First-principles data

With r²SCAN, we obtain for a two-dimensional structure of I$_{2}$Zn a calculated largest gap near E$_{F}$ of 3.308 eV and a calculated energy gap between occupied and unoccupied states of 3.308 eV.

Calculations on AlNZr$_{2}$ MAX phase with DFT-LDA yield a mean density of states in a window of roughly ±0.2 eV centred on E$_{F}$ of 0.371 states/eV per atom.